First-principles data

compound	symmetry	expt.	theory	remark	calculated electronic band gap [eV]
tetragonal Ir1 O4 V1	I41md	-	HSE06	-	0.67
monoclinic Ho1 Na2 O4 Sc1	P2/m	-	optB86b-vdW	4f levels left out	4.08
rhombohedral Cl1 Ge2 Si7	R-3m	-	HSE06	-	0.95
trigonal Se1 Sn1	P3m1	Se1 Sn1 (Pnma): band gap = 0.9 eV (indirect)	HSE06	-	0.17
tetragonal Br4 Pb1 Tl2	I-42d	-	HSE06	-	2.71
triclinic F2 Fe1 O4 Rb2 S1	P-1	-	r²SCAN+U	-	3.33
tetragonal Cu1 I2 Na1	I-42d	-	r2SCAN	-	2.24
monoclinic Cd1 Cs2 Hf1 O4	P2/m	-	HSE06	-	3.32
cubic In2 Li2 Pt1	Pn-3m	-	PBE	-	0.00
trigonal As2 Cr1 O6 V1	P-31c	-	r²SCAN+rVV10	-	0.56
rhombohedral B2 Ga1 La1 O6	R-3c	-	HSE06	-	6.72
orthorhombic Ca1 N2 Si1	Pna21	Ca1 N2 Si1 (orthorhombic, Pbca): optical gap = 4.16 eV (powder, diffuse reflection spectrum)	HSE06	-	4.81
Sr2EuSnS4	P2/m	-	HSE06	-	1.73
monoclinic Cl5 Mn2	P21	-	r²SCAN+U	-	0.79
cubic perovskite NaMgF3	-	-	HSE06	-	8.35
Cs3Zn2F7	I4/mmm	-	HSE06	-	6.77